Computed values

1. MgZnSSe [P2/m], at 9 GPa: PBEsol+D3(BJ)-ATM mean density of states in a window of roughly ±0.2 eV centred on E<sub>F</sub> 0.165 states/eV per atom
2. Mn2Ru4SiGe [P4/mmm]: r2SCAN meta-GGA volume per atom 13.0 A^3/atom
3. Cd<sub>2</sub>KF<sub>5</sub> [Immm]: PET-MAD-S 1.6 (machine-learned potential) polycrystalline shear modulus in the Voigt-Reuss-Hill approximation 23.87 GPa, Hill-averaged Young's modulus 63.83 GPa, ν<sub>H</sub> 0.337, speed of sound (longitudinal, polycrystalline) 4.351 km/s, speed of sound (shear waves, polycrystal) 2.156 km/s, Θ<sub>D</sub> (elastic) 295.4 K
4. W<sub>2</sub>HfO<sub>8</sub> [P-3m1], ε<sub>biax</sub> = -2% in the (0001) plane: HSE06+D3(BJ) calculated E<sub>gap</sub> 5.06 eV
5. AlCu5 [P2/m]: DFT (PBEsol) E<sub>f</sub> -0.09 eV/atom
6. Nb2MoWS8 [Pmm2]: HSE06+D3(BJ) calculated E<sub>gap</sub> 0.00 eV
7. Ag2SnGeSi2P6 [P1], P1 order with 43% unlike pairs: DFT (PBEsol) E<sub>f</sub> -0.05 eV/atom
8. Li<sub>3</sub>Au<sub>4</sub> [Immm]: SevenNet-l3i5 (machine-learned potential) volume per atom 16.2 A^3/atom
9. C<sub>6</sub>H<sub>18</sub>Si<sub>2</sub>Po [C2/c]: rVV10 minimum optical phonon frequency ω<sub>min</sub> at the Γ point (imaginary modes negative) 25.87 cm^-1
10. C14H24CoN2O15As4 [C2/c], on the lattice of C14H24CoN2O15P4: TASK magnetic moment per atom 0.05 μB/atom
11. VNa<sub>3</sub>Se<sub>4</sub> [Imm2], constrained to the Ag<sub>3</sub>VSe<sub>4</sub> lattice: vdW-DF-cx magnetic moment per atom 0.01 μB/atom
12. NbTlNa<sub>2</sub>O<sub>4</sub> [I-42m], ε<sub>biax</sub> = -1% in the (110) plane: DFT-LDA hole effective mass m<sub>h</sub>* harmonically averaged over directions 1.853 mₑ, E<sub>strained</sub> − E<sub>unstrained</sub> 0.480 meV/atom, mean in-plane normal stress in the tension-positive convention -0.490 GPa
13. RhSc<sub>2</sub>Mg [P4/mmm]: DFT (PBEsol) (remark: without LO-TO splitting) highest optical phonon frequency at Γ 241 cm^-1
14. Zn<sub>2</sub>CsI<sub>5</sub> [C2]: HSE06 hybrid DFT bulk modulus B 6 GPa
15. GaZn<sub>2</sub>AuBa [I4mm]: PET-OMat-S (machine-learned potential) E<sub>f</sub> -0.41 eV/atom
16. RhRuZr<sub>6</sub> [I4/mmm], ε<sub>biax</sub> = -1.2% in the (001) plane: PET-MAD-S 1.6 (machine-learned potential) E<sub>strained</sub> − E<sub>unstrained</sub> 2.337 meV/atom, mean in-plane normal stress in the tension-positive convention -1.439 GPa